PBEsol+SOC run on Y3HfO (space group Pm-3m) finished: calculated band gap E_g = 0.00 eV
HSE06 run on Cd3Mg4S6Se (space group R3m) finished: calculated band gap E_g = 2.97 eV